{"compound": "polar orthorhombic HfO2", "space_group": "Pca21", "system": "N(O)–N(O), charge +3, spin 1/2, on the O site with 3 Hf at a mean 2.10 Å and the O site with 4 Hf at a mean 2.18 Å, about C1 symmetry, nucleus: O with 3 Hf at 1.96 to 2.12 Å, 3.06 Å from the atom with the most spin", "method": "DD-PBE0 on HSE06 geometries", "remark": "the electron may be partly the host's own", "isotropic part of the ¹⁷O hyperfine tensor [MHz]": -1.83, "¹⁷O dipolar hyperfine coupling T (A∥ = a_iso + 2T) [MHz]": -3.90, "net unpaired spin inside the atomic Voronoi polyhedron [electrons]": 0.025}
{"compound": "α-Al2O3", "system": "Y(Al)–Y(Al), charge +1, spin 1/2, about C1 symmetry, nucleus: O with 2 Al at 1.87 to 1.95 Å and 2 Y at 2.13 to 2.24 Å, 2.23 Å from the atom with the most spin", "method": "PBEsol on HSE06 geometries", "isotropic part of the ¹⁷O hyperfine tensor [MHz]": -39.0, "¹⁷O dipolar hyperfine coupling T (A∥ = a_iso + 2T) [MHz]": -42.0, "CQ(¹⁷O) [MHz]": -3.62, "net unpaired spin inside the atomic Voronoi polyhedron [electrons]": 0.262}